Simulation summary

compound; case; theory; remark; result
non-crystalline InGaZnO₄ formed by cooling at 270 kelvin per picosecond; "O atom (neighbours Ga at 1.87 Å (which has 3 O), Zn at 2.04 Å (4 O), In at 2.18 Å (5 O), In at 2.29 Å (6 O); 3.25 Å from the defect) at an O vacancy (charge 0; the missing O was bonded to 1 In and 2 Ga; nearest metals Ga at 1.7 Å, In at 2.0 Å, Ga at 2.1 Å, Ga at 3.0 Å and Zn at 3.3 Å)"; r2SCAN meta-GGA; "such values missed their lab check; a learned potential made the glass; the sign means little, as η is near 1"; "¹⁷O quadrupole coupling C_Q (eQV_zz/h) -2.65 MHz; electric-field-gradient (EFG) asymmetry η 0.94"
amorphous SiO2 with 4.1 OH per nm²; "C atom (in a molecule with no bond to the surface; bonded to 2 H, O and C) of intact adsorbed BuOH, coverage 0.69 per nm²"; r2SCAN ΔSCF on r2SCAN+rVV10 geometries; "its lab check passed, but had no case like this; one small patch, and a learned potential made the glass; the surface is metastable, as it has a lower form"; BE(C 1s) relative to E_vac of the surface prior to adsorption (single-line experimental calibration) 291.94 eV
clean (0001) surface of ruthenium; "surface Ru atom (bonded to 9 Ru, and to O of the adsorbate; level with the adsorbate-free surface's top heavy atom) beside intact adsorbed iPrOH, adsorbed at a surface density of 0.99 × 10¹⁴ per cm²"; r2SCAN+rVV10; -; "lower end of the Ru–Ru bond-length range 2.60 Å; longest Ru-Ru bond distance 2.73 Å; Ru–O(ads) bond length 2.24 Å"